First-principles data

[r2SCAN+rVV10] isolated slab with 8 metal-atom layers built from bulk P21/c Hf0.5Zr0.5O2 in the (-101) orientation, interleaved Hf and Zr planes, top and bottom surfaces each with 3 H2O adsorbed per 35 Å² cell (remark: not checked against measurements): mean surface M–(μ_3-OH) distance = 2.31 angstrom, average Bader charge on surface OH groups coordinated to 3 metal atoms = -0.71 e, mean H2O–cation bond distance for surface H2O with 1 cation neighbour = 2.26 angstrom, average Bader charge on surface H2O species coordinated to 1 metal atom = -0.02 e
[r2SCAN+rVV10] isolated slab with 8 metal-atom layers built from bulk P21/c ZrO2 in the (110) orientation, after adsorption of 4 H2O per 39 Å² on each of the two surfaces (remark: not checked against measurements): mean surface M–(μ_3-OH) distance = 2.27 angstrom, average Bader charge on surface OH groups coordinated to 3 metal atoms = -0.71 e, average Bader charge of surface H2O not bonded to any cation = 0.00 e, mean H2O–cation bond distance for surface H2O with 1 cation neighbour = 2.23 angstrom, average Bader charge on surface H2O species coordinated to 1 metal atom = -0.01 e